Simulation summary

Q: What does HSE give for Rb2NaBiBr6 (#225)?
A: The computed smallest direct band-gap energy Eg,dir is 4.11 eV.

Task: estimate the r2SCAN+rVV10 result for ZrNF (#166).
Answer: modulus of elasticity in shear 75.8 GPa and E 201 GPa

Q: What does r²SCAN give for PrIr2B2 (#70) (remark: 4f moments left out)?
A: The net magnetization is 0.00 μB per atom.

Task: estimate the r2SCAN+rVV10 result for CdGaAlTe4 (I-4).
Answer: net magnetization 0.00 μB per atom

Task: estimate the rev-vdW-DF2 result for ICl3 (#2).
Answer: calculated density 3.22 g/cm3 and formation energy with respect to competing phases -75 meV atom⁻¹
Experiment gives it a density of 3.202 g/cm³.

Q: What does r²SCAN give for Li2CoRhS4 (#164)?
A: The formation enthalpy is -0.92 eV/atom.

Task: estimate the r²SCAN result for delafossite CuRhO2 (R-3m) (remark: without LO-TO splitting).
Answer: highest-frequency Γ mode without LO–TO splitting 695 cm^-1

Q: What does HSE give for Ba2GePoO6 (#225)?
A: The net magnetization is 0.00 μB per atom.

Q: What does r2SCAN+rVV10 give for KTaWO6 (Ima2)?
A: The net magnetization is 0.00 μB per atom.

Q: What does r²SCAN give for SrSn2As2 (#166)?
A: The net magnetization is 0.00 μB per atom.

Q: What does GGA-PBEsol give for ZrCuSiP (#129)?
A: The phonon contribution to the resistivity at T = 300 K along the best-conducting axis is 12.70 μΩ-cm, the resistivity anisotropy ρ_max/ρ_min is 2.54, the phonon-limited electrical resistivity at 77 K from the Ziman formula is 1.22 μΩ-cm, the temperature coefficient of resistivity (TCR) due to electron-phonon scattering at 300 K is 0.419 % per K, the electron mean free time in the Drude model at 300 K is 31.2 fs and the PBEsol plasma energy is 3.14 eV.

Q: What does r2SCAN with independent particles and HSE06's gap, where absorption reaches 1 per μm give for K2Sn2Ge2O7 (#164) (remark: by direct transitions alone, 0.75 eV above the indirect gap)?
A: The photon energy at α = 1 × 10⁴ cm⁻¹ is 4.06 eV.

Task: estimate the r2SCAN+rVV10 result for CdSb (#61).
Answer: calculated density 6.74 g/cm3, formation energy with respect to competing phases -40 meV atom⁻¹ and cohesive energy (E_coh) 2.14 eV/atom
In experiments on it, the density is 6.92 g/cm³ (300 K).

Q: What does r2SCAN+rVV10 give for Sc2RuSi2 (#12)?
A: The current spin polarisation (positive for majority spin) is 0.0 %, the RMS Fermi velocity vF,rms is 2.17 10⁵ m/s, the minimum plasma frequency over all directions is 1.64 eV, the ρλ product is 29.2 10⁻¹⁶ Ω m², the resistivity–mean free path product along the most favorable axis is 20.8 10⁻¹⁶ Ω m² and the ρ × λ (worst-case axis) is 44.5 10⁻¹⁶ Ω m².

Task: estimate the r2SCAN+rVV10 result for NaI (#225) (temperature: 300).
Answer: r2SCAN Boltzmann-transport lattice thermal conductivity κl along the best-conducting direction at 300 K 2.15 W/m·K, r2SCAN BTE phonon thermal conductivity κph in the direction of poorest heat conduction at 300 K 2.15 W/m·K, κL,max/κL,min at 300 K (r2SCAN, BTE) 1.00, lattice contribution to the thermal conductivity at 300 K (directional average, single isotope per element, r2SCAN + BTE) 2.15 W/m·K, mean ratio of phonon line width to phonon frequency at 300 K (DFT-BTE, r2SCAN) 7.6 % and off-diagonal fraction κOD/κL at 300 K (BTE, r2SCAN) 3 %

Q: What does PBEsol, for the best-conducting or the mean polarisation give for HgTaS2 (P63/mmc) (wavelength: 633, thickness: 200) (remark: above a zero of ε1 at 1.70 eV that is too damped to count)?
A: The energy of the lowest-lying plasmon mode for the most conducting or the mean polarization is 18.94 eV.

Task: estimate the r2SCAN+rVV10 result for CaTaVO6 (#1).
Answer: ε(0) 19.4

Q: What does r²SCAN give for Ra2Pd2Cd (#71)?
A: The phonon contribution to the resistivity at T = 300 K along the best-conducting axis is 47.13 μΩ-cm.

Task: estimate the GGA-PBEsol result for ThHg2 (P63/mmc).
Answer: logarithmic average phonon frequency ω_log 7.7 meV and electron–phonon coupling constant times mean square phonon energy 24 meV²

Task: estimate the r²SCAN result for NaAg2BiO4 (#13).
Answer: net magnetization 0.00 μB per atom

Q: What does r²SCAN give for Mg2RuRh (#59)?
A: The calculated density is 6.95 g/cm3, the cohesive energy (E_coh) is 3.86 eV/atom and the density of states at the Fermi level is 0.852 per eV per atom.

Task: estimate the r2SCAN, averaged at 300 K result for BaZnO2 (#152).
Answer: average hole effective mass 4.02 m₀

Q: What does a learned potential, on a structure that the potential relaxed and DFT didn't give for Li4CN2F2 (#12)?
A: The MLIP-relaxed volume (no DFT relaxation) is 10.25 Å^3/atom, the formation energy from a machine-learning potential on its own relaxed structure without DFT relaxation is -1.788 eV/atom and the ΔE_MLIP vs. competing phases (MLIP-relaxed, not DFT-relaxed) is 40 meV atom⁻¹.

Task: estimate the HSE result for tetragonal CsAuI3 perovskite (#139).
Answer: computed energy gap 0.77 eV
In the lab, it shows a band gap of 1.31 eV.

Task: estimate the GGA-PBEsol result for ScRh4Ir (#12).
Answer: calculated density 12.63 g/cm3 and density of states at the Fermi level 0.88 per eV per atom

Task: estimate the HSE result for GePoO4 (#141).
Answer: computed energy gap 4.40 eV

Task: estimate the GGA-PBEsol result for Y2SiI (#166).
Answer: resistivity ρ at 300 K 30.2 μΩ-cm

Task: estimate the r²SCAN result for KMgAs (#216).
Answer: computed energy gap 1.28 eV

Task: estimate the GGA-PBEsol result for Li2TmTl5 (#123).
Answer: PBEsol (∂P/∂T)_V at 300 K 3.52 MPa/K and (∂T/∂P)_S at 300 K from PBEsol 14.4 K/GPa

Task: estimate the GGA-PBEsol result for chalcopyrite ZnSiAs2 (#122) (temperature: 300).
Answer: largest principal value of the PBEsol BTE lattice thermal conductivity tensor at 300 K 20.16 W/m·K, PBEsol Boltzmann-transport lattice thermal conductivity κl along the lowest-κ direction at 300 K 17.58 W/m·K, ratio of κph in the most conductive direction to that in the least conductive (300 K, Boltzmann equation, PBEsol) 1.15, orientation-averaged κph at 300 K with all elements monoisotopic, from PBEsol Boltzmann transport 19.94 W/m·K, average phonon linewidth-to-frequency ratio at 300 K from the Boltzmann transport equation with PBEsol 0.5 % and MFP above which phonons contribute half of κL at 300 K from the Boltzmann transport equation with PBEsol 283.2 nm

Q: What does HSE give for ThTi2O6 (C2/m)?
A: The electronic contribution to the dielectric constant is 4.60, the min ω_opt(Γ) is 112 cm^-1 and the highest zone-centre vibrational frequency including the LO shift is 834 cm^-1.

Q: What does HSE06+D3 give for KTaTe2 (P-6m2)?
A: The computed energy gap is 1.01 eV.